Computed values

| crystal | space group | system | theory | remark | result |
|---|---|---|---|---|---|
| HfFe4Au | F-43m | - | PBEsol+DMFT | - | maximum dynamically screened moment of a d shell in the paramagnetic state 1.558 μB; largest instantaneous d-electron local moment 2.256 μB; quasiparticle mass enhancement 3.709 |
| rhombohedral ScSbNi2O6 | R3, #146 | biaxial ε_∥ = -1.5%, (11-20) plane | PBEsol+DMFT | not the ground state | maximum dynamically screened moment of a d shell in the paramagnetic state 1.883 μB; largest instantaneous d-electron local moment 1.917 μB |
| trigonal Ti2HfSiC4 | P3m1, #156 | +1.6% (0001) biaxial strain, out-of-plane dimension fixed | PBEsol+DMFT | - | maximum dynamically screened moment of a d shell in the paramagnetic state 0.000 μB; largest instantaneous d-electron local moment 1.474 μB |
| tetragonal GaIr2Nb | I4/mmm, #139 | - | PBEsol+DMFT | - | maximum dynamically screened moment of a d shell in the paramagnetic state 0.091 μB; largest instantaneous d-electron local moment 1.652 μB; quasiparticle mass enhancement 1.050 |
| hexagonal TiSc2O | P6_3/mmc, #194 | in the Sc2ZrO lattice | PBEsol+DMFT | - | maximum dynamically screened moment of a d shell in the paramagnetic state 0.304 μB; largest instantaneous d-electron local moment 1.712 μB; quasiparticle mass enhancement 1.129 |
| Zr3MoRu2 | P4/mmm | - | PBEsol+DMFT | - | maximum dynamically screened moment of a d shell in the paramagnetic state 0.231 μB; largest instantaneous d-electron local moment 1.776 μB; quasiparticle mass enhancement 1.120 |
| corundum V2O3 | - | biaxial ε_∥ = -3%, (10-10) plane | PBEsol+DMFT | - | maximum dynamically screened moment of a d shell in the paramagnetic state 1.037 μB; largest instantaneous d-electron local moment 1.864 μB; quasiparticle mass enhancement 2.837 |
| ScRuGa | P-62m | - | PBEsol+DMFT | - | maximum dynamically screened moment of a d shell in the paramagnetic state 0.061 μB; largest instantaneous d-electron local moment 1.480 μB; quasiparticle mass enhancement 1.061 |